Relaxed structures from a DFT study of Ir on Zn's site in MgZnSe2 (P-4m2)

They can include metastable forms and reference structures, such as a clean host or a free molecule. Learned potentials proposed many of the starting structures, and made any amorphous part.

A periodic cell (IrMg12Se24Zn11, charge +1, atomic moments summing to 1.6 μB), relaxed in r2SCAN+rVV10 with forces of up to 0.13 eV/Å left:
48
Lattice="-4.0806 -8.1612 -5.8158 4.0806 -8.1612 5.8158 -8.1612 4.0806 5.8158" pbc="T T T"
Mg -4.082 -8.157 -5.782
Ir -2.056 -6.116 -2.916
Zn -6.274 -6.104 -2.803
Se -2.062 -8.235 -1.686
Se -2.073 -4.002 -1.677
Se -2.033 -12.275 -1.509
Se -6.14 -8.193 -1.545
Se -6.178 -4.036 -1.495
Mg -4.09 -12.229 -0.001
Mg 0.012 -12.217 0.025
Mg -8.139 -8.192 0.022
Mg -4.102 -8.163 -0.044
Mg -4.109 -4.107 -0.037
Mg -8.181 -4.083 0.077
Se -4.088 -10.181 1.507
Se -0.052 -10.148 1.497
Se -8.111 -6.155 1.533
Se -4.051 -6.138 1.489
Se -0.016 -6.133 1.485
Se -4.039 -2.062 1.483
Se -0.008 -2.089 1.469
Se -0.091 -14.263 1.658
Se -8.092 -2.028 1.677
Zn -10.192 -6.273 2.799
Zn -6.111 -10.193 2.92
Zn -2.076 -10.171 2.911
Zn -6.068 -6.163 2.913
Zn -2.033 -6.131 2.905
Zn -2.016 -2.068 2.886
Zn -5.96 -2.057 2.99
Se -6.116 -12.204 4.347
Se -6.101 -8.178 4.336
Se -2.064 -8.157 4.312
Se 2.031 -8.119 4.32
Se -6.073 -4.118 4.293
Se -2.024 -4.089 4.268
Se -6.085 0.005 4.302
Mg -8.16 -4.061 5.736
Mg -8.17 -0.038 5.742
Mg -0.024 -8.145 5.827
Mg -4.036 -4.073 5.82
Mg -4.077 -8.134 5.875
Se -0.042 -6.101 7.349
Se -4.059 -6.085 7.37
Se -4.071 -2.053 7.363
Zn -6.147 -5.959 8.627
Zn -6.13 -2.042 8.693
Zn -2.042 -6.086 8.782

A periodic cell (IrMg12Se24Zn11, charge +3), relaxed in r2SCAN+rVV10:
48
Lattice="-4.0806 -8.1612 -5.8158 4.0806 -8.1612 5.8158 -8.1612 4.0806 5.8158" pbc="T T T"
Ir -2.052 -6.118 -2.882
Zn -6.246 -6.108 -2.763
Se -2.077 -8.126 -1.647
Se -2.042 -4.111 -1.641
Se -2.034 -12.247 -1.496
Se -6.139 -8.19 -1.541
Se -6.123 -4.037 -1.501
Mg -8.19 -4.132 -0.019
Mg -4.182 -8.148 0.05
Mg -4.148 -4.128 0.063
Se -4.058 -10.197 1.508
Se -0.026 -10.195 1.541
Se -8.141 -6.118 1.536
Se -4.113 -2.058 1.518
Se -0.058 -2.053 1.525
Se 0.04 -14.269 1.649
Se -4.059 -6.141 1.552
Se -0.015 -6.134 1.577
Se -8.225 -2.028 1.671
Zn -10.212 -6.284 2.767
Zn -6.113 -10.195 2.86
Zn -2.075 -10.165 2.922
Zn -6.098 -6.15 2.916
Zn -2.093 -2.087 2.93
Zn -2.049 -6.138 2.965
Zn -5.996 -2.055 3.073
Se -6.096 -12.215 4.27
Se -6.112 -8.186 4.276
Se -2.045 -8.18 4.336
Se 2.049 -8.156 4.338
Se -6.143 -4.125 4.308
Se -2.06 -4.093 4.302
Se -6.119 0.03 4.293
Mg -0.011 -8.162 5.843
Mg -8.115 -8.082 5.774
Mg -4.11 -8.081 5.783
Mg -4.081 -4.071 5.826
Mg -0.024 -4.06 5.807
Mg -4.081 -0.015 5.838
Mg -8.101 4.013 5.776
Mg -8.122 -4.052 5.863
Mg -8.093 -0.05 5.867
Se 0.045 -6.101 7.327
Se -4.032 -6.115 7.364
Se -4.088 -2.045 7.353
Zn -6.102 -5.955 8.597
Zn -1.979 -6.094 8.726
Zn -6.103 -2.046 8.721

A periodic cell (IrMg12Se24Zn11, charge -1, atomic moments summing to 1.5 μB), relaxed in r2SCAN+rVV10 with forces of up to 0.16 eV/Å left:
48
Lattice="-4.0806 -8.1612 -5.8158 4.0806 -8.1612 5.8158 -8.1612 4.0806 5.8158" pbc="T T T"
Mg -4.109 -8.129 -5.754
Zn -2.021 -10.168 -2.866
Zn -6.303 -6.107 -2.836
Se -2.039 -8.058 -1.655
Se -2.066 -4.179 -1.653
Se -2.026 -12.241 -1.521
Se -6.142 -8.181 -1.502
Se -6.192 -4.056 -1.488
Mg -4.024 -8.141 -0.076
Mg -4.057 -4.105 -0.081
Mg -0.065 -4.106 -0.081
Mg -4.06 -12.242 0.01
Mg 0.005 -12.265 0.058
Mg -8.143 -8.159 0.062
Mg -8.199 -4.03 0.108
Se -0.287 -14.274 1.549
Se -4.091 -10.176 1.505
Se -0.043 -10.165 1.504
Se -4.061 -6.123 1.504
Se 0.007 -6.124 1.501
Se -3.968 -2.071 1.496
Se 0.048 -2.078 1.494
Se -8.121 -6.121 1.567
Se -7.893 -2.019 1.579
Ir -10.216 -2.034 2.418
Zn -6.108 -10.197 2.932
Zn -2.062 -10.2 2.912
Zn 1.974 -10.233 2.946
Zn -6.07 -6.124 2.927
Zn -2.02 -6.125 2.892
Zn 2.028 -6.128 2.92
Zn -1.955 -2.038 2.897
Zn -5.93 -2.049 2.967
Se -6.137 -12.218 4.344
Se -6.107 -8.166 4.328
Se 2.018 -8.166 4.302
Se -2.059 -8.15 4.294
Se -6.062 -4.099 4.332
Se -2.013 -4.084 4.289
Se -6.083 0.004 4.341
Mg -8.206 -4.065 5.736
Mg -0.021 -8.164 5.828
Mg -4.078 -8.182 5.888
Mg -4.032 -4.1 5.853
Se -4.121 -6.116 7.386
Se -0.124 -6.118 7.352
Se -4.073 -2.055 7.373
Zn -2.109 -6.113 8.787

A periodic cell (IrMg12Se24Zn11, charge -3), relaxed in r2SCAN+rVV10 with forces of up to 0.14 eV/Å left:
48
Lattice="-4.0806 -8.1612 -5.8158 4.0806 -8.1612 5.8158 -8.1612 4.0806 5.8158" pbc="T T T"
Mg -4.018 -8.155 -5.687
Zn -6.086 -6.119 -2.975
Se -2.101 -8.628 -1.665
Ir -2.09 -6.138 -1.746
Se -2.065 -3.648 -1.675
Se -6.077 -8.201 -1.605
Se -1.978 -12.24 -1.461
Se -6.1 -4.078 -1.543
Mg -3.88 -7.684 -0.255
Mg -0.312 -7.689 -0.253
Mg -0.241 -4.571 -0.304
Mg -3.857 -4.53 -0.239
Mg -4.043 -12.132 0.045
Mg -8.08 -4.001 0.088
Mg -0.002 -12.25 0.182
Se -0.022 -2.292 1.285
Se -0.086 -9.957 1.355
Se -4.037 -2.223 1.417
Se -4.074 -10.023 1.482
Se -8.063 -6.19 1.456
Se 0.115 -14.295 1.686
Se 0.074 -6.114 1.74
Se -8.255 -2.073 1.719
Se -4.143 -6.119 1.775
Zn -10.242 -6.356 2.614
Zn -6.069 -2.081 2.781
Zn -1.978 -2.076 2.767
Zn -6.035 -10.181 2.929
Zn -2.025 -10.181 2.869
Zn -2.017 -6.125 3.015
Zn -6.189 -6.113 3.099
Zn 2.112 -6.115 3.053
Se -6.065 -12.236 4.336
Se -2.003 -4.022 4.327
Se -6.104 -0.059 4.276
Se -6.133 -8.192 4.421
Se -2.039 -8.193 4.38
Se 2.121 -8.154 4.353
Se -6.174 -4.015 4.375
Mg -4.015 -0.052 5.74
Mg 0.048 -8.25 5.848
Mg -4.075 -4.016 5.793
Mg -4.07 -8.265 5.963
Se -4.016 -6.059 7.282
Se -0.018 -6.113 7.309
Se -4.045 -2.02 7.388
Zn -6.198 -5.889 8.461
Zn -2.03 -6.134 8.776

A periodic cell (IrMg12Se24Zn11, charge -2, atomic moments summing to 0.8 μB), relaxed in r2SCAN+rVV10 with forces of up to 0.13 eV/Å left:
48
Lattice="-4.0806 -8.1612 -5.8158 4.0806 -8.1612 5.8158 -8.1612 4.0806 5.8158" pbc="T T T"
Mg -4.116 -8.175 -5.741
Zn -1.998 -10.219 -2.768
Zn -6.284 -6.131 -2.764
Se -2.045 -4.166 -1.753
Se -2.023 -8.083 -1.645
Se -6.141 -8.229 -1.459
Se -6.202 -4.057 -1.471
Se -1.86 -12.258 -1.411
Mg -3.975 -8.184 -0.072
Mg -0.062 -8.185 -0.07
Mg -4.015 -4.096 -0.144
Mg -0.1 -4.146 -0.089
Mg -3.96 -12.283 0.011
Mg -8.159 -8.163 0.075
Mg -8.26 -3.997 0.085
Se -4.017 -6.102 1.443
Se -4.088 -10.216 1.504
Se -8.171 -6.092 1.514
Se 0.011 -6.147 1.529
Se -3.963 -2.096 1.507
Se 0.071 -2.131 1.51
Se -0.34 -14.355 1.559
Se -0.061 -10.153 1.553
Se -7.797 -2.05 1.56
Ir -10.196 -1.63 1.943
Zn -6.073 -6.042 2.78
Zn -6.133 -10.176 2.879
Zn -2.031 -6.187 2.932
Zn -1.94 -2.064 2.895
Zn 1.976 -10.163 2.955
Zn -2.089 -10.148 2.966
Zn 2.031 -6.079 2.985
Zn -5.91 -2.04 3.029
Se -6.128 -8.075 4.108
Se -6.178 -12.201 4.307
Se -6.053 -4.117 4.331
Se -1.952 -4.108 4.303
Se -6.096 0.026 4.35
Se -2.225 -8.144 4.393
Se 1.97 -8.141 4.354
Mg -0.12 -8.185 5.835
Mg -4.003 -4.11 5.82
Mg -7.741 -8.275 6.1
Mg -4.515 -8.261 6.073
Se -4.113 -2.075 7.347
Se -4.129 -6.081 7.38
Se -0.096 -6.144 7.382
Zn -2.117 -6.104 8.754

A periodic cell (IrMg12Se24Zn11, atomic moments summing to 2.3 μB), relaxed in r2SCAN+rVV10 with forces of up to 0.16 eV/Å left:
48
Lattice="-4.0806 -8.1612 -5.8158 4.0806 -8.1612 5.8158 -8.1612 4.0806 5.8158" pbc="T T T"
Zn -6.149 -6.118 -2.906
Ir -2.042 -6.12 -2.903
Se -2.042 -12.25 -1.524
Se -6.126 -8.163 -1.534
Se -2.045 -8.212 -1.512
Se -6.132 -4.076 -1.53
Se -2.047 -4.026 -1.513
Mg -8.155 -8.166 0.002
Mg -4.097 -8.162 0.001
Mg -8.164 -4.09 0.003
Mg -4.1 -4.082 0.001
Mg -0.002 -0.008 -0.004
Se -0.048 -14.277 1.508
Se -4.087 -10.203 1.525
Se -0.01 -10.193 1.524
Se -8.15 -6.128 1.525
Se -4.078 -6.122 1.523
Se 0 -6.122 1.523
Se -8.114 -2.038 1.514
Se -4.07 -2.04 1.524
Se 0.004 -2.044 1.521
Zn -6.12 -10.202 2.913
Zn -2.049 -10.197 2.905
Zn 2.031 -10.168 2.895
Zn -10.194 -6.147 2.893
Zn -6.113 -6.125 2.91
Zn -2.037 -6.123 2.905
Zn -6.094 -2.041 2.92
Zn -2.029 -2.043 2.904
Se -6.121 -12.237 4.295
Se -6.117 -8.163 4.294
Se -2.044 -8.161 4.289
Se 2.031 -8.147 4.295
Se -6.11 -4.086 4.292
Se -2.038 -4.082 4.284
Se -6.113 0.002 4.294
Mg -0.01 -8.16 5.818
Mg -8.159 -8.145 5.81
Mg -4.081 -8.146 5.821
Mg -8.151 -4.077 5.812
Mg -4.071 -4.079 5.818
Mg -0.003 -4.079 5.814
Mg -8.154 -0.004 5.813
Se -4.08 -6.112 7.349
Se -0.018 -6.118 7.338
Se -4.078 -2.042 7.345
Zn -2.044 -6.118 8.734
Zn -6.12 -2.038 8.72

A periodic cell (IrMg12Se24Zn11, charge +2, atomic moments summing to 0.8 μB), relaxed in r2SCAN+rVV10 with forces of up to 0.14 eV/Å left:
48
Lattice="-4.0806 -8.1612 -5.8158 4.0806 -8.1612 5.8158 -8.1612 4.0806 5.8158" pbc="T T T"
Zn -6.303 -6.1 -2.785
Se -2.053 -8.085 -1.689
Se -2.066 -4.147 -1.681
Se -2.037 -12.231 -1.524
Se -6.137 -8.187 -1.548
Se -6.159 -4.026 -1.508
Mg -4.09 -12.215 -0.007
Mg -8.136 -8.184 0.032
Mg -4.125 -8.131 -0.02
Mg -8.18 -4.099 0.034
Mg -4.13 -4.135 -0.006
Se -4.072 -10.171 1.491
Se -0.049 -10.168 1.49
Se -8.101 -6.128 1.539
Se -4.053 -6.138 1.524
Se -0.007 -6.127 1.524
Se -4.032 -2.068 1.471
Se -0.019 -2.068 1.471
Se -0.09 -14.258 1.663
Se -8.077 -2.04 1.693
Zn -10.191 -6.226 2.764
Ir -10.203 -2.031 2.773
Zn -6.098 -10.192 2.897
Zn -2.077 -10.158 2.9
Zn -6.065 -6.156 2.935
Zn -2.033 -6.126 2.928
Zn -2.028 -2.074 2.898
Zn -5.916 -2.06 3.016
Se -6.106 -12.208 4.317
Se -6.096 -8.186 4.321
Se -2.049 -8.163 4.314
Se 2.033 -8.162 4.303
Se -6.076 -4.114 4.305
Se -2.032 -4.084 4.282
Se -6.078 0.007 4.298
Mg -0.014 -8.15 5.825
Mg -8.145 -8.118 5.793
Mg -4.074 -8.129 5.836
Mg -4.038 -4.079 5.836
Mg -8.125 -4.036 5.777
Mg -8.128 -0.055 5.776
Mg -8.149 4.07 5.803
Se -0.032 -6.096 7.326
Se -4.05 -6.117 7.369
Se -4.067 -2.051 7.366
Zn -6.141 -6.009 8.594
Zn -6.116 -2.041 8.7
Zn -2.024 -6.093 8.766

A periodic cell (IrMg12Se24Zn11, charge +1, atomic moments summing to 1.5 μB), relaxed in r2SCAN+rVV10 with forces of up to 0.15 eV/Å left:
48
Lattice="-4.0806 -8.1612 -5.8158 4.0806 -8.1612 5.8158 -8.1612 4.0806 5.8158" pbc="T T T"
Zn -6.1 -6.169 -2.867
Se -1.993 -12.237 -1.503
Se -6.123 -8.191 -1.5
Se -2.113 -8.117 -1.473
Se -6.051 -4.11 -1.519
Se -1.901 -4.131 -1.502
Mg -4.049 -12.254 0.001
Mg 0.023 -8.156 0.037
Mg -8.111 -4.065 -0.002
Mg -4.026 -4.132 0.016
Mg -4.159 -8.167 0.096
Mg -8.137 -8.133 0.052
Se 0.056 -14.392 1.514
Se -4.021 -10.235 1.543
Se 0.047 -10.248 1.521
Se -4.063 -2.076 1.524
Se -8.142 -1.952 1.518
Se -8.147 -6.071 1.561
Se -4.054 -6.123 1.576
Se 0.039 -6.146 1.58
Se 0.004 -2.061 1.562
Zn -6.073 -10.216 2.897
Zn -1.986 -10.228 2.92
Zn -10.195 -6.121 2.903
Zn -6.102 -6.104 2.935
Zn -2.01 -6.132 2.945
Ir -10.17 -2.055 2.92
Zn -2.046 -2.07 2.94
Zn -6.069 -2.016 2.949
Se -6.047 -12.247 4.28
Se -6.074 -8.17 4.273
Se -1.974 -8.192 4.289
Se 2.082 -8.211 4.287
Se -6.126 -4.061 4.305
Se -2.02 -4.096 4.315
Se -6.061 0.023 4.299
Mg -8.088 -8.194 5.804
Mg 0.05 -8.194 5.825
Mg -4.026 -8.083 5.754
Mg -4.068 -4.051 5.824
Mg -8.098 3.967 5.753
Mg -8.023 -0.035 5.899
Se -4.004 -6.104 7.337
Se 0.079 -6.142 7.328
Se -4.047 -2.028 7.365
Zn -6.047 -6.136 8.667
Zn -1.955 -6.115 8.712
Zn -6.069 -2.055 8.752

A periodic cell (IrMg12Se24Zn11, charge -2, atomic moments summing to 0.8 μB), relaxed in r2SCAN+rVV10 with forces of up to 0.19 eV/Å left:
48
Lattice="-4.0806 -8.1612 -5.8158 4.0806 -8.1612 5.8158 -8.1612 4.0806 5.8158" pbc="T T T"
Mg -4.079 -8.166 -5.649
Zn -6.082 -6.115 -2.956
Ir -1.742 -6.138 -1.996
Se -2.146 -8.546 -1.615
Se -6.127 -8.214 -1.588
Se -2.153 -3.735 -1.604
Se -6.189 -4.062 -1.518
Se -2.005 -12.269 -1.45
Mg -4.069 -8.163 -0.067
Mg -4.077 -4.141 -0.072
Mg -4.079 -12.225 0.025
Mg -8.173 -4.013 0.127
Mg -0.004 -12.238 0.16
Se -0.011 -2.295 1.331
Se -0.071 -9.977 1.386
Se -8.097 -6.181 1.492
Se -4.07 -6.152 1.537
Se -4.061 -2.091 1.499
Se -4.115 -10.179 1.559
Se 0.09 -14.278 1.67
Se 0.048 -6.146 1.698
Se -8.271 -2.06 1.766
Zn -10.25 -6.346 2.712
Zn -1.948 -2.092 2.803
Zn -2 -10.176 2.888
Zn -6.096 -2.058 2.864
Zn -6.117 -10.2 2.986
Zn -2.035 -6.153 2.959
Zn -6.105 -6.15 2.963
Zn 2.072 -6.131 3.033
Se -6.099 -4.086 4.304
Se -2.033 -4.073 4.303
Se -6.103 -0.03 4.3
Se -6.132 -12.234 4.379
Se -6.124 -8.165 4.385
Se -2.098 -8.186 4.376
Se 2.069 -8.14 4.384
Mg -8.357 -3.665 5.512
Mg -8.353 -0.485 5.496
Mg -0.012 -8.175 5.843
Mg -4.073 -4.053 5.824
Mg -4.052 -0.046 5.782
Mg -4.114 -8.238 5.986
Se -4.058 -6.074 7.351
Se -0.036 -6.115 7.363
Se -4.073 -2.037 7.391
Zn -6.214 -5.912 8.569
Zn -2.053 -6.112 8.807

A periodic cell (IrMg12Se24Zn11, charge -3), relaxed in r2SCAN+rVV10 with forces of up to 0.20 eV/Å left:
48
Lattice="-4.0806 -8.1612 -5.8158 4.0806 -8.1612 5.8158 -8.1612 4.0806 5.8158" pbc="T T T"
Zn -4.785 -6.133 -2.236
Ir -2.237 -6.16 -1.94
Se -2.194 -8.628 -1.717
Se -2.153 -3.69 -1.711
Se -6.053 -8.201 -1.573
Se -2.087 -12.26 -1.538
Se -6.09 -4.081 -1.499
Mg -0.384 -7.74 -0.294
Mg -0.277 -4.49 -0.322
Mg -3.928 -7.913 -0.088
Mg -3.917 -4.33 -0.091
Mg -0.086 -12.204 0.044
Mg -4.102 -12.241 0.078
Mg -8.138 -4.018 0.057
Se -0.149 -9.977 1.316
Se -0.08 -2.281 1.253
Se 0.169 -14.309 1.357
Se -8.116 -6.188 1.434
Se -4.078 -10.1 1.51
Se -4.043 -2.144 1.47
Se -4.134 -6.115 1.739
Se -0.013 -6.121 1.657
Se -8.287 -2.088 1.737
Zn -10.296 -6.383 2.577
Zn -6.099 -2.068 2.792
Zn -1.97 -2.047 2.811
Zn -6.096 -10.197 2.892
Zn -2.019 -10.219 2.904
Zn -6.208 -6.107 3.029
Zn -2.048 -6.144 3.041
Zn 2.058 -6.13 2.965
Se -6.161 -0.039 4.25
Se -6.094 -12.261 4.262
Se -6.174 -8.177 4.341
Se 2.014 -8.167 4.272
Se -6.238 -4.029 4.344
Se -2.039 -4.03 4.318
Se -2.089 -8.216 4.388
Mg -4.048 -0.02 5.68
Mg -4.131 -4.035 5.761
Mg -8.169 4.02 5.785
Mg -4.155 -8.272 5.95
Mg -0.006 -8.158 5.878
Se -4.086 -6.071 7.258
Se -4.091 -2.01 7.325
Se 0.038 -6.125 7.35
Zn -6.26 -5.91 8.421
Zn -1.991 -6.139 8.635

A periodic cell (IrMg12Se24Zn11, charge -3), relaxed in r2SCAN+rVV10 with forces of up to 0.18 eV/Å left:
48
Lattice="-4.0806 -8.1612 -5.8158 4.0806 -8.1612 5.8158 -8.1612 4.0806 5.8158" pbc="T T T"
Zn -1.954 -10.214 -2.748
Zn -6.204 -5.983 -2.727
Se -1.957 -8.085 -1.621
Se -1.879 -12.292 -1.444
Se -6.118 -8.128 -1.416
Se -2.11 -4.272 -1.372
Se -6.369 -3.981 -1.352
Mg -3.942 -8.08 -0.067
Mg -3.954 -12.246 0.017
Mg -0.035 -8.218 0.015
Mg -4.175 -3.947 -0.009
Mg -8.126 -8.032 0.131
Mg -0.089 -4.077 0.06
Mg -8.744 -3.629 0.299
Se -0.043 -10.293 1.503
Se -4.054 -10.157 1.472
Se -4.056 -6.033 1.5
Se -8.2 -5.912 1.495
Se -0.238 -14.398 1.605
Se 0.016 -6.153 1.567
Se -3.963 -1.965 1.627
Se 0.088 -2.035 1.576
Se -7.605 -1.881 1.635
Ir -10.064 -1.656 1.838
Zn -6.139 -10.172 2.796
Zn -6.128 -5.958 2.788
Zn -2.035 -6.151 2.935
Zn -2.036 -10.219 2.963
Zn -1.916 -1.987 2.955
Zn 2.016 -6.201 3.06
Zn -5.853 -1.942 3.22
Se -6.141 -8.056 4.027
Se -6.283 -12.201 4.189
Se 1.933 -8.27 4.267
Se -2.167 -8.152 4.335
Se -1.956 -4.071 4.326
Se -6.053 -4.082 4.395
Se -6.098 0.134 4.47
Mg 3.925 -8.151 5.795
Mg -0.045 -8.124 5.809
Mg -7.799 -8.4 5.944
Mg -4.408 -8.316 5.894
Mg -4.004 -4.096 5.868
Se -4.069 -6.151 7.298
Se -4.148 -2.011 7.315
Se -0.032 -6.1 7.39
Zn -6.108 -7.313 8.115
Zn -2.091 -6.127 8.711

A periodic cell (IrMg12Se24Zn11, charge -2, atomic moments summing to 0.8 μB), relaxed in r2SCAN+rVV10 with forces of up to 0.12 eV/Å left:
48
Lattice="-4.0806 -8.1612 -5.8158 4.0806 -8.1612 5.8158 -8.1612 4.0806 5.8158" pbc="T T T"
Mg -3.994 -8.101 -5.692
Se -3.956 -6.141 -4.046
Zn -6.137 -6.127 -2.966
Ir -2.43 -6.134 -1.914
Se -6.143 -8.208 -1.614
Se -6.175 -4.071 -1.576
Se -2.006 -3.738 -1.558
Se -1.961 -12.297 -1.457
Se -2.029 -8.532 -1.547
Mg -3.993 -7.74 -0.26
Mg -3.983 -4.499 -0.267
Mg -0.072 -8.072 -0.083
Mg -4.04 -12.138 0.024
Mg -8.116 -4.003 0.076
Mg 0.048 -12.312 0.18
Se -4.094 -10.026 1.446
Se -4.062 -2.217 1.39
Se 0.026 -2.135 1.44
Se -0.015 -10.116 1.493
Se -8.09 -6.17 1.481
Se 0.016 -6.111 1.558
Se -4.144 -6.122 1.718
Se -8.238 -2.051 1.651
Zn -6.092 -2.07 2.748
Zn -10.176 -6.314 2.775
Zn -2.055 -2.079 2.79
Zn -6.046 -10.182 2.907
Zn -2.085 -10.172 2.867
Zn -2.034 -6.127 2.953
Zn -6.173 -6.141 3.053
Se -6.068 -0.032 4.236
Se -6.082 -12.226 4.314
Se -2.017 -8.171 4.326
Se -1.983 -4.052 4.286
Se -6.115 -4.035 4.322
Se -6.12 -8.198 4.394
Se 2.124 -8.105 4.35
Mg -8.178 -0.095 5.681
Mg 0.041 -8.242 5.829
Mg -4.04 -4.041 5.779
Mg -4.037 -0.034 5.768
Mg -4.041 -8.248 5.91
Se -4.024 -6.074 7.289
Se -0.022 -6.11 7.278
Se -4.053 -2.033 7.357
Zn -6.108 -5.941 8.602
Zn -2.02 -6.105 8.739
Zn -6.089 -2.039 8.763

A periodic cell (IrMg24Se48Zn23, charge +1, atomic moments summing to 1.5 μB), relaxed in r2SCAN+rVV10:
96
Lattice="0 8.1612 11.6317 8.1612 -12.2419 0 8.1612 12.2419 0" pbc="T T T"
Mg 8.157 -8.146 0.021
Mg 4.074 -0.015 0.032
Mg 4.084 4.092 0.031
Mg 8.16 12.229 0.022
Se 8.131 -6.093 1.505
Se 4.101 -2.074 1.507
Se 8.166 -2.041 1.501
Se 12.241 -2.039 1.504
Se 8.18 2.039 1.506
Se 12.219 2.04 1.507
Se 4.098 6.149 1.509
Se 8.165 6.119 1.515
Se 12.229 6.119 1.516
Se 8.141 10.174 1.504
Se 8.095 -10.202 1.656
Se 4.133 2.037 1.661
Zn 10.192 -5.978 2.809
Zn 10.202 10.057 2.811
Zn 6.095 -6.103 2.897
Zn 6.146 -2.064 2.889
Zn 10.203 -2.018 2.88
Ir 2.029 2.041 2.908
Zn 10.2 2.039 2.92
Zn 6.137 6.137 2.895
Zn 10.196 6.096 2.9
Zn 6.102 10.183 2.892
Zn 6.258 2.035 2.995
Zn 14.141 2.037 2.996
Se 2.034 -0.065 4.146
Se 2.031 4.144 4.149
Se 6.122 -4.08 4.289
Se 10.199 -4.047 4.286
Se 6.152 -0.03 4.291
Se 10.203 -0.004 4.285
Se 14.253 -0.028 4.293
Se 6.143 4.101 4.295
Se 10.196 4.075 4.298
Se 14.25 4.101 4.296
Se 10.196 8.132 4.296
Se 6.116 8.162 4.286
Mg 8.158 -4.078 5.815
Mg 4.093 0.005 5.763
Mg 8.184 -0.016 5.835
Mg 12.22 -0.017 5.838
Mg 4.088 4.074 5.776
Mg 8.171 4.083 5.847
Mg 12.218 4.082 5.846
Mg 16.299 4.071 5.785
Mg 4.079 8.166 5.812
Mg 8.149 8.16 5.815
Mg 12.244 8.161 5.813
Mg 8.143 12.241 5.776
Se 8.183 -6.133 7.319
Se 4.065 2.033 7.294
Se 8.168 2.025 7.35
Se 4.05 6.111 7.313
Se 8.154 6.134 7.35
Se 12.243 6.133 7.347
Se 8.163 10.217 7.319
Se 12.234 10.224 7.309
Se 8.169 14.273 7.301
Se 8.173 -2.052 7.355
Se 12.233 2.024 7.352
Se 4.071 10.189 7.357
Zn 10.204 -2.051 8.745
Zn 6.117 -2.031 8.704
Zn 6.114 2.027 8.699
Zn 10.201 2.025 8.746
Zn 2.038 6.121 8.731
Zn 6.095 6.127 8.7
Zn 10.2 6.128 8.721
Zn 14.297 6.127 8.704
Zn 6.121 10.202 8.717
Zn 10.201 10.211 8.702
Zn 6.121 14.268 8.707
Zn 10.2 14.282 8.698
Se 6.124 -0.01 10.109
Se 10.204 -0.024 10.148
Se 2.036 4.071 10.085
Se 6.102 4.076 10.063
Se 10.2 4.081 10.096
Se 14.292 4.077 10.069
Se 2.04 8.16 10.141
Se 6.094 8.166 10.108
Se 10.2 8.178 10.089
Se 14.299 8.177 10.101
Se 6.113 12.231 10.114
Se 10.202 12.248 10.082
Mg 4.08 4.055 11.595
Mg 8.14 4.098 11.586
Mg 12.253 4.098 11.593
Mg 8.157 8.158 11.608
Mg 12.239 8.16 11.61
Mg 8.17 12.247 11.617
Mg 12.232 12.248 11.618
Mg 8.154 16.299 11.598

A periodic cell (IrMg24Se48Zn23, charge +3), relaxed in r2SCAN+rVV10:
96
Lattice="0 8.1612 11.6317 8.1612 -12.2419 0 8.1612 12.2419 0" pbc="T T T"
Mg 8.163 4.093 0.009
Mg 12.238 4.092 0.012
Se 8.138 -6.119 1.515
Se 8.171 -2.05 1.514
Se 12.236 -2.051 1.512
Se 4.11 -2.038 1.519
Se 8.148 2.039 1.518
Se 12.251 2.038 1.521
Se 4.114 6.123 1.513
Se 8.173 6.131 1.528
Se 12.235 6.131 1.53
Se 8.135 10.209 1.517
Se 8.229 -10.193 1.608
Se 3.991 2.043 1.622
Zn 10.208 -5.955 2.754
Zn 10.202 10.037 2.76
Zn 6.09 -6.089 2.901
Zn 6.162 -2.075 2.898
Zn 10.203 -2.034 2.886
Ir 2.025 2.044 2.935
Zn 10.198 2.041 2.929
Zn 10.202 6.114 2.906
Zn 6.158 6.154 2.902
Zn 6.082 10.169 2.895
Zn 6.273 2.047 3.053
Zn 14.128 2.049 3.053
Se 2.042 0.047 4.204
Se 2.045 4.039 4.205
Se 6.121 -4.082 4.294
Se 10.205 -4.089 4.29
Se 6.121 -0.026 4.286
Se 10.2 -0.009 4.277
Se 14.28 -0.025 4.286
Se 6.127 4.111 4.298
Se 10.203 4.085 4.292
Se 14.282 4.112 4.299
Se 6.125 8.162 4.291
Se 10.202 8.175 4.304
Mg 8.156 -4.082 5.809
Mg 8.179 0.001 5.819
Mg 12.22 0 5.817
Mg 8.183 4.092 5.839
Mg 12.224 4.09 5.837
Mg 4.091 8.162 5.808
Mg 8.151 8.16 5.823
Mg 12.253 8.159 5.823
Mg 4.166 0.02 5.882
Mg 4.171 4.056 5.891
Mg 16.241 4.054 5.887
Mg 8.073 12.257 5.883
Se 8.178 -6.12 7.334
Se 8.16 -2.043 7.322
Se 8.155 2.037 7.335
Se 12.251 2.037 7.333
Se 4.071 6.125 7.334
Se 4.089 10.2 7.322
Se 8.179 10.199 7.343
Se 12.225 10.204 7.34
Se 4.074 2.034 7.388
Se 8.166 6.131 7.351
Se 12.242 6.128 7.35
Se 8.166 14.275 7.383
Zn 6.13 -2.032 8.698
Zn 10.206 -2.034 8.668
Zn 6.152 2.042 8.748
Zn 10.204 2.066 8.686
Zn 2.043 6.098 8.719
Zn 6.127 6.119 8.711
Zn 10.205 6.121 8.734
Zn 14.281 6.116 8.709
Zn 6.115 10.209 8.702
Zn 6.091 14.282 8.746
Zn 10.201 10.201 8.75
Zn 10.197 14.282 8.776
Se 6.119 -0.021 10.117
Se 10.206 -0.005 10.056
Se 2.042 4.092 10.118
Se 6.119 4.087 10.095
Se 10.203 4.07 10.094
Se 14.289 4.086 10.095
Se 2.045 8.177 10.062
Se 6.118 8.178 10.1
Se 10.204 8.161 10.11
Se 14.285 8.181 10.094
Se 6.123 12.223 10.118
Se 10.203 12.236 10.125
Mg 8.192 0.088 11.552
Mg 4.09 4.067 11.616
Mg 8.162 4.096 11.599
Mg 12.244 4.095 11.596
Mg 0.023 8.084 11.551
Mg 4.061 8.083 11.561
Mg 8.163 8.151 11.624
Mg 12.242 8.152 11.625
Mg 4.054 12.323 11.559
Mg 8.155 16.31 11.617
